Computed values

GGA-PBEsol run on Sr6GeN2 (C2/m, no. 12) finished: bulk modulus B = 32 GPa
SevenNet-0 (machine-learned potential) run on Ti4NiAgAl6 (Imm2, no. 44), neutral missing Al atom (VAl) (site 2 of 6), 24-atom supercell, referenced to the pure elements (remark: doubtful: it relaxed to a cell whose proportions differ from the given one's by over 8%) finished: E_form = 1.75 eV
GGA-PBEsol run on CrNi3 (P4/mmm, no. 123), substitutional Co impurity at the Ni site (CoNi) (next to 12 Ni), 1-in-27 replacement finished: lattice parameter a = 2.429 Å, c = 7.108 Å, ⟨d⟩ from the doped site to its 12 NNs = 2.454 Å, relative change in volume per atom = 0.096 %
r²SCAN run on CuAu-type CuInS2, substitutional Ti impurity at the In site (TiIn), 1-in-8 replacement finished: lattice parameter a = 3.931 Å, c = 5.435 Å, ⟨d⟩ from the doped site to its 4 NNs = 2.368 Å, relative change in volume per atom = -1.040 %
rVV10 run on AlSiTe (R-3m, no. 166), 2D form, 1L nanosheet finished: energy of cleavage = 0.33 J/m²
RS-DDH run on MgSnO2 (Aem2, no. 39), neutral O self-interstitial (O_i), 32 atoms/cell (remark: doubtful) finished: theoretical max. energy gap near EF = 1.037 eV
AM05 run on Y2Pt6Al, film with its surfaces parallel to the (001) planes, film thickness ~12 Å, plane indexed on the ordered lattice finished: mean density of states in a window of roughly ±0.2 eV centred on EF = 0.444 states/eV per atom
HSEsol run on LiPoO2Br (P2_1/m, no. 11), (010) facet, 8.2 Å slab finished: VBM depth below vacuum = 7.19 eV
r²SCAN+SOC run on Sr4Au2N (I4/mmm, no. 139), (100) facet, 7.6 Å slab finished: mean density of states in a window of roughly ±0.2 eV centred on EF = 0.571 states/eV per atom
DFT-LDA run on BaCaRuAlO6 (F-43m, no. 216) (remark: not the ground state) finished: magnetic moment = 0.15 Bohr magnetons per atom
r²SCAN run on Ruddlesden–Popper Sr3Ti2O7 (I4/mmm), Re substituting for Sr (9-fold site), 1 in 12 finished: energy of substitution = 8.39 eV
MS0 run on ZrSnSSe3 (Pm, no. 6), 2D form, thickness of 2 layers (remark: doubtful) finished: E_vac − E_CBM = 5.25 eV
HSE run on YNi2Al2 (I4/mmm, no. 139), (100) facet, 5.9 Å slab (remark: doubtful: it includes the strain energy of another functional's geometry) finished: surface energy σ = 1.56 J/m²
HSE run on BeZn4S5 (R3m), (11-20) surface, 3.7 Å film finished: theoretical minimum direct energy gap = 4.256 eV
DFT-LDA run on LaCuAlSi2 (I-4m2, no. 119), neutral antisite La on the Al sublattice (LaAl), 25-atom supercell, referenced to the pure elements (remark: doubtful: it includes the strain energy of another functional's geometry) finished: E_form = 1.45 eV
HSEsol run on MnFe4 (Fmmm, no. 69), (001) facet, 9.9 Å slab finished: mean density of states in a window of roughly ±0.2 eV centred on EF = 0.547 states/eV per atom, spin polarisation in the vicinity of the Fermi level = -61.78 %, highest spin moment of any atom = 3.466 μ_B